{"compound": "MgZn4Se2Te3", "space_group": "R3m", "method": "PET-MAD-S 1.6+D3(BJ) (machine-learned potential)", "lowest optical phonon at the zone centre (negative if imaginary) [cm⁻¹]": 29.80}
{"compound": "VTi2Se6", "space_group": "R-3, rhombohedral", "system": "with the lattice vectors of SnTi2Se6", "method": "r2SCAN+D3(BJ)", "lowest optical phonon at the zone centre (negative if imaginary) [cm⁻¹]": 82.63}
{"compound": "ordered CdS0.2Te0.8", "space_group": "R3m, rhombohedral", "system": "-0.8% uniaxial strain parallel to [1-100]", "method": "Stillinger-Weber (force field)", "lowest optical phonon at the zone centre (negative if imaginary) [cm⁻¹]": 31.75}
{"compound": "LiTiRhPb", "space_group": "F-43m, cubic", "method": "PET-OMAD-S (machine-learned potential)", "lowest optical phonon at the zone centre (negative if imaginary) [cm⁻¹]": 162.0, "mean lattice thermal conductivity at 300 K [W/(m K)]": 4.828, "mean lattice thermal conductivity at 300 K with a single isotope of each element [W/(m K)]": 4.869}